Crystal & Symmetry & Method & Remark & Result & observed \\
\hline
HgGeSeTe & P4/mmm, No. 123 & DFT (PBEsol) & - & density ρ 8.111 g/cm3; mean nearest-neighbor separation 2.881 Å; a-axis lattice constant 4.074 Å; unit cell dimension c 5.918 Å; average distance from the Ge site to its 6 nearest neighbors 2.907 Å & - \\
Mg$_{2}$B & P4$_{2}$/mnm, No. 136 & DFT (PBE) & - & density ρ 1.867 g/cm3; mean nearest-neighbor separation 2.338 Å; a-axis lattice constant 5.784 Å; unit cell dimension c 3.160 Å; average distance from the Mg site to its 3 nearest neighbors 2.352 Å & - \\
Ti4WCN4 & P3m1 & DFT (PBEsol) & - & density ρ 7.490 g/cm3; mean nearest-neighbor separation 2.118 Å; a-axis lattice constant 2.883 Å; unit cell dimension c 13.66 Å; average distance from the Ti site to its 6 nearest neighbors 2.162 Å & - \\
LuAlO3 & Imma & DFT (r2SCAN) & - & density ρ 8.355 g/cm3; mean nearest-neighbor separation 1.946 Å; a-axis lattice constant 5.167 Å; b lattice parameter 7.409 Å; unit cell dimension c 5.190 Å; average distance from the Lu site to its 12 nearest neighbors 2.619 Å & LuAlO3 (perovskite, Pnma): density 8.3 g/cm³ (single crystal, Ce-activated) \\
Sr$_{2}$TiZrO$_{6}$ & P4/mmm, No. 123 & DFT (PBEsol) & - & density ρ 5.255 g/cm3; mean nearest-neighbor separation 2.142 Å; a-axis lattice constant 5.664 Å; unit cell dimension c 4.041 Å; average distance from the Zr site to its 6 nearest neighbors 2.051 Å & - \\
SiSn & F$\bar{4}$3m, No. 216 & DFT (PBEsol) & - & density ρ 4.523 g/cm3; mean nearest-neighbor separation 2.596 Å; a-axis lattice constant 5.996 Å; average distance from the Sn site to its 4 nearest neighbors 2.596 Å & - \\
rock salt HgS & Fm$\bar{3}$m, No. 225 & DFT (PBEsol) & - & density ρ 9.474 g/cm3; mean nearest-neighbor separation 2.732 Å; a-axis lattice constant 5.464 Å; average distance from the Hg site to its 6 nearest neighbors 2.732 Å & HgS (phase not stated): density 8.1 g/cm³ (given as specific gravity) \\
MnNiCo$_{6}$ & P4/mmm, No. 123 & DFT (LDA) & doubtful & density ρ 9.826 g/cm3; mean nearest-neighbor separation 2.401 Å; a-axis lattice constant 3.406 Å; unit cell dimension c 6.807 Å; average distance from the Ni site to its 12 nearest neighbors 2.414 Å & - \\
IrRhPt$_{6}$ & P$\bar{6}$m2, No. 187 & DFT (r2SCAN) & - & density ρ 20.21 g/cm3; mean nearest-neighbor separation 2.715 Å; a-axis lattice constant 5.462 Å; unit cell dimension c 4.661 Å; average distance from the Pt site to its 12 nearest neighbors 2.773 Å & - \\
Ca$_{3}$MnO$_{4}$ & P4/mmm, No. 123 & DFT (PBEsol) & not the ground state & density ρ 3.869 g/cm3; mean nearest-neighbor separation 2.250 Å; a-axis lattice constant 3.328 Å; unit cell dimension c 9.268 Å; average distance from the Mn site to its 6 nearest neighbors 2.304 Å & - \\
α-NiS & P6$_{3}$/mmc, No. 194 & DFT (PBE) & - & density ρ 5.634 g/cm3; mean nearest-neighbor separation 2.377 Å; a-axis lattice constant 3.449 Å; unit cell dimension c 5.192 Å; average distance from the S site to its 6 nearest neighbors 2.377 Å & density 5.5 g/cm³ (NiAs type), a = 3.427, c = 5.311 Å (NiAs type) \\
MoWS$_{2}$Se$_{2}$ & P$\bar{6}$m2, No. 187 & PBE+D3(BJ) & - & density ρ 7.512 g/cm3; mean nearest-neighbor separation 2.466 Å; a-axis lattice constant 3.209 Å; unit cell dimension c 12.44 Å; average distance from the W site to its 6 nearest neighbors 2.420 Å & - \\